compound  space group  system  theory  computed Eg [eV]  measured
SrZnSeO5  C2/c  -  LDA  0.98  -
CaAgAl4  F-43m  -  r²SCAN  0.00  -
cubic GaN  -  under biaxial strain of -3% in the (110) plane  HSE06  3.13  unstrained GaN (zincblende, F-43m): band gap 3.23 eV (direct, modulated photoreflectance)
Cs2Sr2PBi  P4mm  under biaxial strain of -1.5% in the (100) plane  HSE06  1.56  -
C15 NbCo2  Fd-3m  -  optB86b-vdW  0.00  band gap 0 eV (MgCu2 type, a metal, no gap)
LiZnPO4  I-4  +1% uniaxial strain along [100], other dimensions held  DD-r2SCANH  8.63  -
Ta2V2C3  R3m  in the unit cell of Ta2Nb2C3  HSE06  0.00  -
V4Ni  C2/m  +3% biaxial strain in the (001) plane, other dimensions held  LDA  0.00  -
In2Al2PBi3  P3m1  -  rev-vdW-DF2  0.00  -
Li2TaNbO6  Amm2  (001) plane strained biaxially by +1%, remaining dimensions unchanged  HSE06  5.06  -
Hf2SnSb3  P-4m2  +2.25% biaxial strain in the (100) plane  HSE06  0.00  -
RuPt2Al4  R-3m  +2% [0001] uniaxial strain, lateral dimensions fixed  HSE06  0.00  -
Pb3GeS3Se  Pmmm  in the unit cell of SnPb3S3Se  HSE06  0.53  -
Hf2NbSe2Te4  P3m1  +1.5% uniaxial strain along [11-20]  HSE12s  0.00  -
Hf2N2Se  P6_3/mmc  under biaxial strain of +1.5% in the (0001) plane  HSE06  1.48  -
cubic diamond (C)  -  under biaxial strain of -3% in the (110) plane  WC  3.58  unstrained C (diamond, Fd-3m): band gap 5.45 eV (298 K)
Al5As2Sb3  I-4m2  under biaxial strain of -2% in the (001) plane  r²SCAN  1.14  -
Zn3IrSn8  Pm-3m  -  vdW-DF3-opt1  0.00  -
Sn  Cmcm  -  revTPSS  0.00  Sn (α): band gap 0.0 eV (0 K, direct)
α-ZrCr2  -  -  HSEsol  0.00  -
MgTiO3  R32  -  HSE06  3.53  MgTiO3 (R-3): band gap 3.7 eV (298 K)
Ga3Al2AsSb4  R3m  -0.8% uniaxial strain along [0001]  LDA  0.00  -
Sc4HfTiIn6  I4/mmm  (001) plane strained biaxially by +2.25%, remaining dimensions unchanged  r²SCAN  0.00  -
Ag3NbSe4  P-43m  -  GGA-PBEsol  1.39  -